First-principles data

| Compound | Symmetry | Case | Functional | Remark | Result |
|---|---|---|---|---|---|
| VMo$_2$GeSi$_5$ | Cm | (010) surface plane, 9.0-Å-thick slab | LDA | - | electronic density of states near the Fermi level (within about 0.2 eV) 0.678 states/eV per atom; spin polarization near E$_F$ -0.88 %; largest local magnetic moment (spin contribution) 0.236 μ_B |
| WC-type vanadium(III) nitride | - | (11-20) surface plane, 6.9-Å-thick slab | RPBE | - | electronic density of states near the Fermi level (within about 0.2 eV) 0.683 states/eV per atom |
| TiWSi$_4$ | F222 | (110) surface plane, 6.1-Å-thick slab | GGA-PBE | - | electronic density of states near the Fermi level (within about 0.2 eV) 0.626 states/eV per atom |
| platinum digermanide | Pnnm | (010) surface plane, 12.4-Å-thick slab | GGA-PBEsol | - | electronic density of states near the Fermi level (within about 0.2 eV) 0.429 states/eV per atom |
| indium metal | Im-3m | (110) surface plane, 15.7-Å-thick slab | LDA | doubtful | electronic density of states near the Fermi level (within about 0.2 eV) 0.557 states/eV per atom |
| Al$_2$Cd | - | film, in (100) orientation,, ~9 Å thick ({110} of the parent cubic lattice), outermost Cd replaced by In | GGA-PBE | doubtful | electronic density of states near the Fermi level (within about 0.2 eV) 0.439 states/eV per atom |
| Hf$_2$SSe$_2$Te | Pm | atomically thin sheet, layer count 2 | rev-vdW-DF2 | - | electronic density of states near the Fermi level (within about 0.2 eV) 0.126 states/eV per atom |
| Mn$_2$FeGe | Ama2 | (100) surface plane, 4.2-Å-thick slab | GGA-PBE | - | electronic density of states near the Fermi level (within about 0.2 eV) 1.061 states/eV per atom; spin polarization near E$_F$ -40.03 %; largest local magnetic moment (spin contribution) 3.103 μ_B |
| Ru2Ni2SiGe | P3m1 | (11-20) surface, 6.2 Å film | GGA-PBE | - | electronic density of states near the Fermi level (within about 0.2 eV) 0.979 states/eV per atom |
| WGeSi | Cmcm | - | GGA-PBE | - | electronic density of states near the Fermi level (within about 0.2 eV) 0.150 states/eV per atom |
| tetragonal titanium(II) hydride | - | (101) surface plane, 5.0-Å-thick slab | GGA-PBEsol | - | electronic density of states near the Fermi level (within about 0.2 eV) 0.682 states/eV per atom |
| B1 scandium monoantimonide | - | (001) surface plane, 8.8-Å-thick slab | GGA-PBEsol | - | electronic density of states near the Fermi level (within about 0.2 eV) 0.195 states/eV per atom |
| TaMo | Cmmm | (010) surface, 11.7 Å film | GGA-PBE | - | electronic density of states near the Fermi level (within about 0.2 eV) 0.831 states/eV per atom |
| Ag$_2$Cu$_3$Al$_5$ | C2/m | (010) surface plane, 6.2-Å-thick slab | revPBE+D3(BJ) | - | electronic density of states near the Fermi level (within about 0.2 eV) 0.378 states/eV per atom |
| beta′-CuZn | - | (110) surface plane, 12.5-Å-thick slab | r2SCAN+D3(BJ) | doubtful | electronic density of states near the Fermi level (within about 0.2 eV) 0.319 states/eV per atom |
| MoReS$_4$ | Cm | atomically thin sheet, layer count 3 | PW91 | - | electronic density of states near the Fermi level (within about 0.2 eV) 0.459 states/eV per atom |